Calculated properties

Crystal  Symmetry  System  Method  Remark  Result
Ga2PSb  P3m1  P3m1 order with 12% unlike pairs  SevenNet-0 (machine-learned potential)  -  total energy minus that of the P3m1 configuration in which 25% of pairs are unlike -1.237 meV per atom
tetragonal KV2S2O  P4/mmm, tetragonal  -  HSE03  -  largest single-site spin moment (m_max) 1.743 μB
Pb2MgZnSe4  Pm  -  WC  -  me* 0.59 mₑ
orthorhombic PdSiP2  Ima2, orthorhombic  -  PBEsol  -  formation energy -0.23 eV per atom
tetragonal La2Cu3AlSn4  P-4m2, tetragonal  -  HSE06  doubtful: it includes the strain energy of another functional's geometry  formation energy -0.53 eV per atom
NiGeO3  Cmcm  -  HLE17  -  magnetic moment 0.40 Bohr magnetons per atom
tetragonal Sr2LiAl7  P-4m2, tetragonal  -  PBEsol  -  ρ_calc 2.808 g/cc; avg. NN distance rNN 2.788 Å; lattice parameter a 4.382 Å; unit-cell parameter c 11.43 Å; mean Li-site bond distance (CN = 4) 2.670 Å
rhombohedral In3Al4AsSb6  R3m, rhombohedral  -  r2SCAN  -  formation energy -0.26 eV per atom